orthorhombic La2Ni2Si (space group Cmcm) was studied in GGA-PBEsol, where its bulk modulus equals 67 GPa.
Heusler LaCu2In was studied in r²SCAN, where its bulk modulus equals 79 GPa.
Within r2SCAN+rVV10, orthorhombic Ba3Cu2Ge2 (space group Immm) is found to have a bulk modulus of 36 GPa.
Within r²SCAN, tetragonal Ca4MgPt3 (space group I4/mcm) is found to have a bulk modulus of 64 GPa.
Within r²SCAN, orthorhombic NbMnSi (space group Pnma) is found to have a bulk modulus of 185 GPa.
orthorhombic TaMoS4 (space group Pmma) was studied in r²SCAN, where its bulk modulus equals 41 GPa.
orthorhombic CuMgAsO4 (space group Cmcm) was studied in r²SCAN, where its bulk modulus equals 125 GPa.
Ba3HgFe4(SO4)8 (space group P-3) was studied in r2SCAN+U, where its bulk modulus equals 42 GPa.